First-principles data

amorphous InGaZnO4 of low density (5.53 g/cm³), In atom (neighbours O at 2.05, 2.07, 2.18, 2.19 and 2.32 Å; nearest metal Ga at 3.22 Å; 7.83 Å from the defect) at an O vacancy (charge +1; the missing O was bonded to 1 Ga and 2 Zn; nearest metals Ga at 1.8 Å, Zn at 1.9 Å, Zn at 2.2 Å, Zn at 3.2 Å and Zn at 3.5 Å); r2SCAN (remark: not checked against measurements; a learned potential made the glass; this method's Ga and In couplings were 30 to 70% too small in two measured radicals; the isotropic part lacks core polarization; this form is never the stable one in HSE06); isotropic ¹¹⁵In HFCC 177 MHz; weakest principal hyperfine coupling to the indium-115 nucleus 174 MHz; ¹¹⁵In A-tensor principal value (middle by absolute value) 174 MHz; largest-magnitude principal value of the ¹¹⁵In hyperfine tensor 183 MHz
amorphous indium gallium zinc oxide with an atomic ratio of In:Ga:Zn = 1:2:1, In atom (neighbours O at 2.10, 2.13, 2.13, 2.20, 2.26 and 2.34 Å; nearest metal Zn at 3.07 Å; 4.94 Å from the defect) at an O vacancy (charge +1; the missing O was bonded to 1 In and 2 Zn; nearest metals Zn at 1.8 Å, In at 1.8 Å, Zn at 1.9 Å, Ga at 3.5 Å and Ga at 3.7 Å); HSE06 on r2SCAN geometries (remark: not checked against measurements; a learned potential made the glass; this method's Ga and In couplings were 30 to 70% too small in two measured radicals; the isotropic part lacks core polarization; this form is never the stable one in HSE06); isotropic ¹¹⁵In HFCC 51.1 MHz; weakest principal hyperfine coupling to the indium-115 nucleus 49.8 MHz; ¹¹⁵In A-tensor principal value (middle by absolute value) 49.9 MHz; largest-magnitude principal value of the ¹¹⁵In hyperfine tensor 53.6 MHz
amorphous In-Ga-Zn oxide (In:Ga:Zn = 1:1:2), In atom (neighbours O at 2.12, 2.13, 2.15 and 2.28 Å; nearest metal Zn at 3.02 Å; 3.48 Å from the defect) with the most spin in its sphere at an O vacancy holding one H (charge 0; as H on metal; the missing O was bonded to 1 In, 1 Ga and 2 Zn; nearest metals Zn at 1.9 Å, Ga at 2.0 Å, In at 2.1 Å, Zn at 2.3 Å and Zn at 3.4 Å); LAK on r2SCAN geometries (remark: not checked against measurements; a learned potential made the glass; it may ionize in a larger cell; the isotropic part lacks core polarization; this form is never the stable one in HSE06); isotropic ¹¹⁵In HFCC 2293 MHz; weakest principal hyperfine coupling to the indium-115 nucleus 2232 MHz; ¹¹⁵In A-tensor principal value (middle by absolute value) 2236 MHz; largest-magnitude principal value of the ¹¹⁵In hyperfine tensor 2412 MHz
amorphous indium gallium zinc oxide with an atomic ratio of In:Ga:Zn = 3:2:1, In atom (neighbours O at 2.10, 2.11, 2.13, 2.19, 2.25 and 2.29 Å; nearest metal Ga at 3.07 Å; 4.93 Å from the defect) at an O vacancy (charge +1; the missing O was bonded to 1 In, 1 Ga and 1 Zn; nearest metals Ga at 1.9 Å, Zn at 2.5 Å, In at 2.6 Å, In at 3.1 Å and Ga at 3.4 Å); HSE06 on r2SCAN geometries (remark: not checked against measurements; a learned potential made the glass; it may ionize in a larger cell; this method's Ga and In couplings were 30 to 70% too small in two measured radicals; the isotropic part lacks core polarization; this form is never the stable one in HSE06); isotropic ¹¹⁵In HFCC 67.6 MHz; weakest principal hyperfine coupling to the indium-115 nucleus 65.9 MHz; ¹¹⁵In A-tensor principal value (middle by absolute value) 66.1 MHz; largest-magnitude principal value of the ¹¹⁵In hyperfine tensor 70.8 MHz
amorphous indium gallium zinc oxide with an atomic ratio of In:Ga:Zn = 2:1:3, In atom (neighbours O at 2.13, 2.14, 2.21 and 2.23 Å; nearest metal Zn at 3.04 Å; 2.05 Å from the defect) with the most spin in its sphere at an O vacancy (charge +1; the missing O was bonded to 2 In and 2 Zn; nearest metals Zn at 2.0 Å, In at 2.0 Å, In at 2.4 Å, Zn at 2.8 Å and In at 3.4 Å); LAK on r2SCAN geometries (remark: not checked against measurements; a learned potential made the glass; it may ionize in a larger cell; the isotropic part lacks core polarization; this form is never the stable one in HSE06); isotropic ¹¹⁵In HFCC 4330 MHz; weakest principal hyperfine coupling to the indium-115 nucleus 4253 MHz; ¹¹⁵In A-tensor principal value (middle by absolute value) 4258 MHz; largest-magnitude principal value of the ¹¹⁵In hyperfine tensor 4478 MHz
amorphous In-Zn oxide (In:Zn = 1:5), In atom (neighbours O at 2.05, 2.06, 2.10, 2.22 and 2.42 Å; nearest metal Zn at 2.92 Å; 4.22 Å from the defect) at interstitial H (charge 0; as H on metal; nearest metals Zn at 1.7 Å, Zn at 1.7 Å, Zn at 2.4 Å, Zn at 2.5 Å and Zn at 2.9 Å); HSE06 on r2SCAN geometries (remark: a learned potential made the glass; the structure isn't a minimum in HSE06; this method's Ga and In couplings were 30 to 70% too small in two measured radicals; the isotropic part lacks core polarization; this form is never the stable one in HSE06); isotropic ¹¹⁵In HFCC -23.8 MHz; weakest principal hyperfine coupling to the indium-115 nucleus -19.4 MHz; ¹¹⁵In A-tensor principal value (middle by absolute value) -26.0 MHz; largest-magnitude principal value of the ¹¹⁵In hyperfine tensor -26.1 MHz
amorphous indium zinc oxide with an atomic In:Zn ratio of 1:2, In atom (neighbours O at 2.11, 2.14, 2.14, 2.17 and 2.27 Å; H at 2.18 Å; nearest metal Zn at 3.03 Å; 2.18 Å from the defect) at interstitial H (charge 0; as H on metal; nearest metals Zn at 1.7 Å, In at 2.2 Å, Zn at 2.3 Å, Zn at 2.7 Å and In at 3.2 Å); HSE06 on r2SCAN geometries (remark: a learned potential made the glass; the structure isn't a minimum in HSE06; this method's Ga and In couplings were 30 to 70% too small in two measured radicals; the isotropic part lacks core polarization; this form is never the stable one in HSE06); isotropic ¹¹⁵In HFCC -188 MHz; weakest principal hyperfine coupling to the indium-115 nucleus -179 MHz; ¹¹⁵In A-tensor principal value (middle by absolute value) -191 MHz; largest-magnitude principal value of the ¹¹⁵In hyperfine tensor -193 MHz
amorphous indium gallium zinc oxide with an atomic ratio of In:Ga:Zn = 1:1:4, In atom (neighbours O at 2.05, 2.06, 2.18, 2.19 and 2.30 Å; nearest metal Zn at 3.07 Å; 3.55 Å from the defect) at interstitial H (charge 0; as H on metal; nearest metals Zn at 1.7 Å, Zn at 2.0 Å, Zn at 3.0 Å, Zn at 3.2 Å and In at 3.3 Å); HSE06 on r2SCAN geometries (remark: a learned potential made the glass; the structure isn't a minimum in HSE06; this method's Ga and In couplings were 30 to 70% too small in two measured radicals; the isotropic part lacks core polarization; this form is never the stable one in HSE06); isotropic ¹¹⁵In HFCC -20.3 MHz; weakest principal hyperfine coupling to the indium-115 nucleus -19.7 MHz; ¹¹⁵In A-tensor principal value (middle by absolute value) -20.5 MHz; largest-magnitude principal value of the ¹¹⁵In hyperfine tensor -20.7 MHz
amorphous In-Zn oxide (In:Zn = 1:1), In atom (neighbours O at 2.07, 2.09, 2.09, 2.17 and 2.42 Å; nearest metal Zn at 2.88 Å; 4.97 Å from the defect) at an O vacancy (charge +1; the missing O was bonded to 1 In and 3 Zn; nearest metals In at 1.8 Å, Zn at 1.9 Å, Zn at 2.2 Å, Zn at 2.6 Å and Zn at 3.3 Å); LAK on r2SCAN geometries (remark: not checked against measurements; a learned potential made the glass; it may ionize in a larger cell; the isotropic part lacks core polarization; this form is never the stable one in HSE06); isotropic ¹¹⁵In HFCC 63.5 MHz; weakest principal hyperfine coupling to the indium-115 nucleus 61.4 MHz; ¹¹⁵In A-tensor principal value (middle by absolute value) 61.6 MHz; largest-magnitude principal value of the ¹¹⁵In hyperfine tensor 67.5 MHz
amorphous indium gallium oxide with an atomic In:Ga ratio of 1:1, In atom (neighbours O at 2.07, 2.15, 2.16 and 2.44 Å; nearest metal Ga at 3.32 Å; 2.15 Å from the defect) with the most spin in its sphere at an O vacancy (charge +1; the missing O was bonded to 2 In and 1 Ga; nearest metals In at 2.1 Å, In at 2.3 Å, Ga at 3.3 Å, In at 3.4 Å and In at 3.6 Å); HSE06 on r2SCAN geometries (remark: not checked against measurements; a learned potential made the glass; it may ionize in a larger cell; this method's Ga and In couplings were 30 to 70% too small in two measured radicals; the isotropic part lacks core polarization; this form is never the stable one in HSE06); isotropic ¹¹⁵In HFCC 5054 MHz; weakest principal hyperfine coupling to the indium-115 nucleus 4984 MHz; ¹¹⁵In A-tensor principal value (middle by absolute value) 4987 MHz; largest-magnitude principal value of the ¹¹⁵In hyperfine tensor 5190 MHz
amorphous indium gallium zinc oxide with an atomic ratio of In:Ga:Zn = 3:1:2, In atom (neighbours O at 2.02, 2.15, 2.23 and 2.45 Å; nearest metal In at 3.21 Å; 1.73 Å from the defect) with the most spin in its sphere at an O vacancy (charge +1; the missing O was bonded to 2 In, 1 Ga and 1 Zn; nearest metals In at 1.7 Å, In at 1.9 Å, Ga at 2.2 Å, Zn at 3.0 Å and Ga at 3.4 Å); HSE06 on r2SCAN geometries (remark: not checked against measurements; a learned potential made the glass; it may ionize in a larger cell; this method's Ga and In couplings were 30 to 70% too small in two measured radicals; the isotropic part lacks core polarization; this form is never the stable one in HSE06); isotropic ¹¹⁵In HFCC 3307 MHz; weakest principal hyperfine coupling to the indium-115 nucleus 3230 MHz; ¹¹⁵In A-tensor principal value (middle by absolute value) 3239 MHz; largest-magnitude principal value of the ¹¹⁵In hyperfine tensor 3453 MHz
amorphous indium gallium zinc oxide with an atomic ratio of In:Ga:Zn = 4:2:3, In atom (neighbours O at 2.08, 2.12, 2.24, 2.26, 2.27 and 2.35 Å; nearest metal In at 2.89 Å; 5.55 Å from the defect) at an O vacancy holding one H (charge 0; as H on metal; the missing O was bonded to 2 In and 1 Zn; nearest metals In at 1.8 Å, Zn at 2.0 Å, In at 2.2 Å, In at 3.5 Å and Ga at 3.5 Å); LAK on r2SCAN geometries (remark: not checked against measurements; a learned potential made the glass; it may ionize in a larger cell; the isotropic part lacks core polarization; this form is never the stable one in HSE06); isotropic ¹¹⁵In HFCC 50.7 MHz; weakest principal hyperfine coupling to the indium-115 nucleus 47.9 MHz; ¹¹⁵In A-tensor principal value (middle by absolute value) 48.3 MHz; largest-magnitude principal value of the ¹¹⁵In hyperfine tensor 55.8 MHz
amorphous indium zinc oxide with an atomic In:Zn ratio of 2:1, In atom (neighbours O at 2.05, 2.13, 2.13, 2.13 and 2.20 Å; nearest metal In at 3.24 Å; 4.84 Å from the defect) at an O vacancy (charge +1; the missing O was bonded to 3 In and 1 Zn; nearest metals In at 1.8 Å, In at 2.2 Å, Zn at 2.2 Å, In at 2.8 Å and In at 3.6 Å); r2SCAN (remark: not checked against measurements; a learned potential made the glass; it may ionize in a larger cell; this method's Ga and In couplings were 30 to 70% too small in two measured radicals; the isotropic part lacks core polarization; this form is never the stable one in HSE06); isotropic ¹¹⁵In HFCC 96.0 MHz; weakest principal hyperfine coupling to the indium-115 nucleus 93.0 MHz; ¹¹⁵In A-tensor principal value (middle by absolute value) 94.0 MHz; largest-magnitude principal value of the ¹¹⁵In hyperfine tensor 100 MHz
amorphous indium gallium zinc oxide with an atomic ratio of In:Ga:Zn = 5:1:6, In atom (neighbours O at 2.08, 2.09, 2.18, 2.21 and 2.46 Å; nearest metal Zn at 2.99 Å; 2.4 Å from the defect) at an O vacancy (charge +1; the missing O was bonded to 4 In; nearest metals In at 1.7 Å, In at 2.2 Å, In at 2.3 Å, In at 2.4 Å and Zn at 3.7 Å); r2SCAN (remark: not checked against measurements; a learned potential made the glass; it may ionize in a larger cell; this method's Ga and In couplings were 30 to 70% too small in two measured radicals; the isotropic part lacks core polarization; this form is never the stable one in HSE06); isotropic ¹¹⁵In HFCC 486 MHz; weakest principal hyperfine coupling to the indium-115 nucleus 479 MHz; ¹¹⁵In A-tensor principal value (middle by absolute value) 482 MHz; largest-magnitude principal value of the ¹¹⁵In hyperfine tensor 497 MHz
amorphous indium gallium zinc oxide with an atomic ratio of In:Ga:Zn = 5:1:3, In atom (neighbours O at 2.11, 2.19, 2.21, 2.25, 2.34 and 2.42 Å; nearest metal Ga at 3.03 Å; 4.7 Å from the defect) at an O vacancy (charge +1; the missing O was bonded to 2 In, 1 Ga and 1 Zn; nearest metals Ga at 1.8 Å, Zn at 2.0 Å, In at 2.5 Å, In at 3.0 Å and Ga at 3.5 Å); HSE06 on r2SCAN geometries (remark: not checked against measurements; a learned potential made the glass; this method's Ga and In couplings were 30 to 70% too small in two measured radicals; the isotropic part lacks core polarization; this form is never the stable one in HSE06); isotropic ¹¹⁵In HFCC 32.7 MHz; weakest principal hyperfine coupling to the indium-115 nucleus 31.8 MHz; ¹¹⁵In A-tensor principal value (middle by absolute value) 32.5 MHz; largest-magnitude principal value of the ¹¹⁵In hyperfine tensor 33.9 MHz
amorphous In-Ga-Zn oxide (In:Ga:Zn = 1:3:6), In atom (neighbours O at 2.08, 2.14, 2.14, 2.16 and 2.19 Å; nearest metal Zn at 3.17 Å; 5.1 Å from the defect) at an O vacancy (charge +1; the missing O was bonded to 1 In, 1 Ga and 2 Zn; nearest metals Ga at 1.9 Å, Zn at 2.0 Å, Zn at 2.3 Å, In at 2.8 Å and Ga at 3.5 Å); r2SCAN (remark: not checked against measurements; a learned potential made the glass; this method's Ga and In couplings were 30 to 70% too small in two measured radicals; the isotropic part lacks core polarization; this form is never the stable one in HSE06); isotropic ¹¹⁵In HFCC 92.4 MHz; weakest principal hyperfine coupling to the indium-115 nucleus 90.3 MHz; ¹¹⁵In A-tensor principal value (middle by absolute value) 90.4 MHz; largest-magnitude principal value of the ¹¹⁵In hyperfine tensor 96.3 MHz
amorphous indium gallium zinc oxide with an atomic ratio of In:Ga:Zn = 2:3:1, In atom (neighbours O at 2.10, 2.12, 2.19, 2.23, 2.26 and 2.38 Å; nearest metal Ga at 2.98 Å; 4.91 Å from the defect) at an O vacancy (charge +1; the missing O was bonded to 2 Ga and 1 Zn; nearest metals Ga at 1.8 Å, Zn at 2.0 Å, In at 2.5 Å, Ga at 3.0 Å and Zn at 3.2 Å); LAK on r2SCAN geometries (remark: not checked against measurements; a learned potential made the glass; it may ionize in a larger cell; the isotropic part lacks core polarization; this form is never the stable one in HSE06); isotropic ¹¹⁵In HFCC 181 MHz; weakest principal hyperfine coupling to the indium-115 nucleus 178 MHz; ¹¹⁵In A-tensor principal value (middle by absolute value) 178 MHz; largest-magnitude principal value of the ¹¹⁵In hyperfine tensor 186 MHz
amorphous indium gallium zinc oxide with an atomic ratio of In:Ga:Zn = 2:1:1, In atom (neighbours O at 2.11, 2.15, 2.16, 2.18, 2.23 and 2.33 Å; nearest metal In at 3.07 Å; 3.88 Å from the defect) at an O vacancy (charge +1; the missing O was bonded to 2 In and 2 Zn; nearest metals In at 2.1 Å, Zn at 2.2 Å, In at 2.3 Å, Zn at 2.5 Å and Zn at 3.5 Å); HSE06 on r2SCAN geometries (remark: not checked against measurements; a learned potential made the glass; it may ionize in a larger cell; this method's Ga and In couplings were 30 to 70% too small in two measured radicals; the isotropic part lacks core polarization; this form is never the stable one in HSE06); isotropic ¹¹⁵In HFCC 72.7 MHz; weakest principal hyperfine coupling to the indium-115 nucleus 72.3 MHz; ¹¹⁵In A-tensor principal value (middle by absolute value) 72.6 MHz; largest-magnitude principal value of the ¹¹⁵In hyperfine tensor 73.2 MHz
amorphous indium gallium zinc oxide with an atomic ratio of In:Ga:Zn = 1:3:2, In atom (neighbours O at 2.04, 2.10, 2.14, 2.15 and 2.23 Å; nearest metal Ga at 3.01 Å; 4.62 Å from the defect) at an O vacancy (charge +1; the missing O was bonded to 1 In and 2 Ga; nearest metals Ga at 1.8 Å, Ga at 1.8 Å, In at 2.5 Å, Ga at 3.0 Å and Zn at 3.2 Å); HSE06 on r2SCAN geometries (remark: not checked against measurements; a learned potential made the glass; this method's Ga and In couplings were 30 to 70% too small in two measured radicals; the isotropic part lacks core polarization; this form is never the stable one in HSE06); isotropic ¹¹⁵In HFCC 31.9 MHz; weakest principal hyperfine coupling to the indium-115 nucleus 30.6 MHz; ¹¹⁵In A-tensor principal value (middle by absolute value) 30.8 MHz; largest-magnitude principal value of the ¹¹⁵In hyperfine tensor 34.4 MHz
amorphous indium gallium zinc oxide with an atomic ratio of In:Ga:Zn = 2:1:2, In atom (neighbours O at 2.12, 2.16, 2.18, 2.19, 2.20 and 2.24 Å; nearest metal In at 3.14 Å; 5.31 Å from the defect) at an O vacancy (charge +1; the missing O was bonded to 1 In and 3 Zn; nearest metals In at 2.2 Å, Zn at 2.2 Å, Zn at 2.3 Å, Zn at 2.5 Å and Zn at 3.7 Å); r2SCAN (remark: not checked against measurements; a learned potential made the glass; it may ionize in a larger cell; this method's Ga and In couplings were 30 to 70% too small in two measured radicals; the isotropic part lacks core polarization; this form is never the stable one in HSE06); isotropic ¹¹⁵In HFCC 105 MHz; weakest principal hyperfine coupling to the indium-115 nucleus 105 MHz; ¹¹⁵In A-tensor principal value (middle by absolute value) 105 MHz; largest-magnitude principal value of the ¹¹⁵In hyperfine tensor 106 MHz
amorphous indium gallium zinc oxide with an atomic ratio of In:Ga:Zn = 3:1:1, In atom (neighbours O at 2.10, 2.11, 2.21, 2.23 and 2.36 Å; nearest metal Ga at 3.10 Å; 1.71 Å from the defect) at an O vacancy (charge +1; the missing O was bonded to 2 In and 1 Ga; nearest metals In at 1.7 Å, Ga at 2.0 Å, In at 2.3 Å, In at 3.0 Å and In at 3.4 Å); LAK on r2SCAN geometries (remark: not checked against measurements; a learned potential made the glass; it may ionize in a larger cell; the isotropic part lacks core polarization; this form is never the stable one in HSE06); isotropic ¹¹⁵In HFCC 1511 MHz; weakest principal hyperfine coupling to the indium-115 nucleus 1461 MHz; ¹¹⁵In A-tensor principal value (middle by absolute value) 1464 MHz; largest-magnitude principal value of the ¹¹⁵In hyperfine tensor 1608 MHz
amorphous In-Ga-Zn oxide (In:Ga:Zn = 4:1:1), In atom (neighbours O at 2.10, 2.12, 2.12, 2.26 and 2.32 Å; nearest metal In at 3.17 Å; 2.23 Å from the defect) with the most spin in its sphere at an O vacancy (charge +1; the missing O was bonded to 4 In; nearest metals In at 2.2 Å, In at 2.2 Å, In at 2.3 Å, In at 2.7 Å and In at 3.8 Å); LAK on r2SCAN geometries (remark: not checked against measurements; a learned potential made the glass; it may ionize in a larger cell; the isotropic part lacks core polarization; this form is never the stable one in HSE06); isotropic ¹¹⁵In HFCC 1567 MHz; weakest principal hyperfine coupling to the indium-115 nucleus 1524 MHz; ¹¹⁵In A-tensor principal value (middle by absolute value) 1528 MHz; largest-magnitude principal value of the ¹¹⁵In hyperfine tensor 1649 MHz
amorphous indium zinc oxide with an atomic In:Zn ratio of 1:3, In atom (neighbours O at 2.02, 2.08, 2.10 and 2.12 Å; nearest metal Zn at 2.88 Å; 2.63 Å from the defect) at an O vacancy (charge +1; the missing O was bonded to 1 In and 3 Zn; nearest metals Zn at 1.9 Å, Zn at 1.9 Å, Zn at 2.5 Å, In at 2.6 Å and In at 3.3 Å); HSE06 on r2SCAN geometries (remark: not checked against measurements; a learned potential made the glass; it may ionize in a larger cell; this method's Ga and In couplings were 30 to 70% too small in two measured radicals; the isotropic part lacks core polarization; this form is never the stable one in HSE06); isotropic ¹¹⁵In HFCC 104 MHz; weakest principal hyperfine coupling to the indium-115 nucleus 102 MHz; ¹¹⁵In A-tensor principal value (middle by absolute value) 103 MHz; largest-magnitude principal value of the ¹¹⁵In hyperfine tensor 107 MHz